Computed values

We ran rVV10 on boron nitride (space group Fmm2) and found that its total energy with respect to the P63/mmc structure is -0.14 meV atom⁻¹.
When Sn (space group Ia-3) is calculated with SevenNet-l3i5 (machine-learned potential), the total energy with respect to the P63/mmc structure is 29.98 meV atom⁻¹.
When anti-NiAs-type niobium(III) nitride (started as NiAs type) is calculated with LDA (remark: doubtful: it includes the strain energy of another functional's geometry), the total energy with respect to the P63/mmc structure is 124.9 meV atom⁻¹.
We ran optB86b-vdW on carbon (space group R$\bar{3}$m) (started as R-3m (form 1)) and found that its total energy with respect to the P63/mmc structure is 5.65 meV atom⁻¹.
We ran PET-OMat-S (machine-learned potential) on titanium monoarsenide (space group F$\bar{4}$3m) and found that its total energy with respect to the P63/mmc structure is 645.7 meV atom⁻¹.
When NaCl-type indium(II) selenide is calculated with SevenNet-l3i5 (machine-learned potential) (remark: doubtful: it includes the strain energy of another functional's geometry), the total energy with respect to the P63/mmc structure is 88.14 meV atom⁻¹.
We ran PBE on indium(II) sulfide (space group P6$_{3}$/mmc) (started as NiAs type) (remark: doubtful: it includes the strain energy of another functional's geometry) and found that its total energy with respect to the P63/mmc structure is 153.6 meV atom⁻¹.
When Ba3Ca (space group Fm-3m) is calculated with PET-OMAD-S (machine-learned potential), the total energy with respect to the P63/mmc structure is -2.50 meV atom⁻¹.
We ran PET-MAD-S 1.6 (machine-learned potential) on cupric selenide (space group P6$_{3}$/mmc) (started as NiAs type) (remark: doubtful: it includes the strain energy of another functional's geometry) and found that its total energy with respect to the P63/mmc structure is 105.1 meV atom⁻¹.
When zinc-blende copper monobromide (started as I-4m2) is calculated with GFN1-xTB (tight binding), the total energy with respect to the P63/mmc structure is -133.6 meV atom⁻¹.
When NaS (space group Pm-3m) is calculated with TPSS (remark: doubtful: it includes the strain energy of another functional's geometry), the total energy with respect to the P63/mmc structure is 363.6 meV atom⁻¹.
When TiSb (space group Fm-3m) is calculated with PET-OMAD-S (machine-learned potential), the total energy with respect to the P63/mmc structure is 161.2 meV atom⁻¹.
We ran PET-OMAD-S (machine-learned potential) on rock-salt molybdenum mononitride and found that its total energy with respect to the P63/mmc structure is 385.2 meV atom⁻¹.
When hafnium(III) nitride (space group P6$_{3}$/mmc) (started as NiAs type) is calculated with PBE (remark: doubtful: it includes the strain energy of another functional's geometry), the total energy with respect to the P63/mmc structure is 320.7 meV atom⁻¹.
When nickel monoantimonide (space group F$\bar{4}$3m) is calculated with MACE-MPA-0 (machine-learned potential), the total energy with respect to the P63/mmc structure is 461.4 meV atom⁻¹.
When vanadium(III) nitride (space group P6$_{3}$mc) is calculated with RPBE (remark: doubtful: it includes the strain energy of another functional's geometry), the total energy with respect to the P63/mmc structure is 243.9 meV atom⁻¹.
When face-centered cubic metallic silver is calculated with PET-MAD-S 1.6 (machine-learned potential), the total energy with respect to the P63/mmc structure is -3.00 meV atom⁻¹.
When barium dihydride (space group P4$_{2}$/mnm) is calculated with r²SCAN, the total energy with respect to the P63/mmc structure is 159.6 meV atom⁻¹.
When dicesium selenide (space group P2$_{1}$/c) is calculated with PET-OMAD-S (machine-learned potential), the total energy with respect to the P63/mmc structure is -28.32 meV atom⁻¹.
We ran r²SCAN on ZrAs (space group P63/mmc) (started as wurtzite) (remark: doubtful: it includes the strain energy of another functional's geometry) and found that its total energy with respect to the P63/mmc structure is 301.9 meV atom⁻¹.
When CeNiSn (space group Pnma) is calculated with MACE-MPA-0 (machine-learned potential), the total energy with respect to the P63/mmc structure is -60.45 meV atom⁻¹.
We ran r2SCAN+rVV10 on boron monophosphide (space group Fmm2) and found that its total energy with respect to the P63/mmc structure is 10.02 meV atom⁻¹.
When gallium monosulfide (space group R$\bar{3}$m) is calculated with r²SCAN (remark: doubtful: it includes the strain energy of another functional's geometry), the total energy with respect to the P63/mmc structure is 4.72 meV atom⁻¹.
When ZnS (space group P3m1) is calculated with PET-MAD-S 1.6+D3(BJ) (machine-learned potential), the total energy with respect to the P63/mmc structure is 70.60 meV atom⁻¹.
We ran r²SCAN on MgZn$_{2}$ intermetallic (space group C2/c) (remark: doubtful) and found that its total energy with respect to the P63/mmc structure is 121.2 meV atom⁻¹.
When epsilon-gallium monotelluride is calculated with LDA, the total energy with respect to the P63/mmc structure is -0.59 meV atom⁻¹.
We ran SevenNet-l3i5 (machine-learned potential) on iron monosulfide (space group P4/nmm) (remark: doubtful: it includes the strain energy of another functional's geometry) and found that its total energy with respect to the P63/mmc structure is -267.3 meV atom⁻¹.
When cubic perovskite strontium titanium trioxide is calculated with PBE, the total energy with respect to the P63/mmc structure is -37.80 meV atom⁻¹.
When elemental magnesium (space group C2/m) is calculated with TPSS (remark: doubtful: it includes the strain energy of another functional's geometry), the total energy with respect to the P63/mmc structure is -7.36 meV atom⁻¹.
We ran r²SCAN on iron monoselenide (space group Fm$\bar{3}$m) (remark: not the ground state; doubtful: it includes the strain energy of another functional's geometry) and found that its total energy with respect to the P63/mmc structure is 64.69 meV atom⁻¹.